Within r2SCAN+rVV10, SiCl4 on hydroxylated wurtzite ZnO(0001) (5.6 bridging OH/nm²) (molecular adsorption, coverage 0.92 nm⁻²) (remark: not checked against measurements; the slab has an unscreened polarization field; at best metastable, as a reacted form is lower in r2SCAN+rVV10; a bond of the surface opens) is found to have a binding energy to the surface (negative if bound) of -1.85 eV.